First-principles data

* dissociation of adsorbed CCCHCHO into adsorbed CCCHCO and H on Cu(111): r2SCAN+rVV10//rev-vdW-DF2 (remark: the same calculation in rev-vdW-DF2 missed its lab check) forward activation barrier from the adsorbed reactant 1.28 eV
* V_O in amorphous In-Ga-Zn-O (In:Ga:Zn = 1:1:4 at. ratio), 156-atom sample no. 2: HSE06 (relaxed in HSE06) (remark: a learned potential made the glass; not checked against measurements; the RPA puts such levels lower in energy; corrected for the glass's own relaxation) thermodynamic (+2/0) level measured downwards from the conduction band minimum, with the site optimized separately for each charge state -0.36 eV
* hydroxylated (101) surface of α-cristobalite SiO2, 4.9 OH nm⁻², all single silanols, reaction O-MoCl4* + AlMe3 → O-MoMeCl3* + AlMe2Cl (ligand swap with a co-reactant; following O-H* + MoCl5 → O-MoCl4* + HCl; the grafted Mo is bonded to one O of the surface), 1.63 nm² cell: HSE06-D3(BJ)//r2SCAN+rVV10 (remark: not checked against measurements) ΔE_ads before reaction (negative if bound) -0.79 eV, overall reaction energy, from separated reactants to separated products -0.81 eV, E(adsorbed products) − E(separated reactants), before desorption -1.06 eV, desorption energy E_des (gaseous product) 0.24 eV
* ion-pair process e⁻ + NbCl5(OH2) → [NbCl5]⁻ + [H2O]⁺ + e⁻ (gas phase): ωB97M-V//ωB97X-D3(BJ) (remark: not checked against measurements) minimum energy thermochemically required for the reaction at 0 K 9.72 eV
* Ru(0001), with a quarter layer of O in hcp hollows (2×2), Cl atom (bonded to Al, and to Ru of the surface) of intact adsorbed AlMe2Cl, coverage 0.99 per nm²: r2SCAN on r2SCAN+rVV10 geometries Bader charge on Cl in the ground state -0.68 e, Q_Bader of Cl (final state, incl. core-hole charge) -0.07 e, ΔN_Bader of the adsorbate (core-hole state minus ground state, overestimates charge transfer) 0.38
* amorphous In-Zn-O with In:Zn = 1:3, Zn atom (bonded to 4 O; 2.49 Å from the defect) at interstitial H (charge +1; as a hydroxyl; nearest metals Zn at 2.5 Å, Zn at 2.5 Å, Zn at 2.5 Å, Zn at 2.6 Å and Zn at 2.7 Å): HSE06 on r2SCAN geometries (remark: such values missed their lab check; a learned potential made the glass) ⁶⁷Zn NQCC (C_Q) -24.1 MHz
* Ga2O3 in the amorphous state, O atom (of a hydroxyl; neighbours Ga at 1.95 Å (which has 5 O), Ga at 1.96 Å (5 O); H at 0.975 Å; 0.98 Å from the defect) at interstitial H (charge +1; as a hydroxyl; nearest metals Ga at 2.3 Å, Ga at 2.4 Å, Ga at 2.5 Å, Ga at 2.7 Å and Ga at 3.1 Å): LAK ΔSCF on r2SCAN geometries (remark: a learned potential made the glass; without the cell's charged background, about 0.2 eV higher per unit of positive charge) core-electron binding energy shift ΔCEBE of O 1s from the O mean in the defect-free film 1.29 eV
* heavily doped InGaZnO4 (R3m) in which 3.1×10²¹ zirconium atoms per cm³ replace 25% of the zinc atoms, crystal with Ga and Zn in separate layers, periodic array of neutral dopants, at the undoped r2SCAN lattice, no spin-orbit coupling: TASK on r2SCAN geometries (remark: not checked against measurements) EF relative to the CB edge (undoped host, equal number of excess electrons, jellium countercharge) 2.687 eV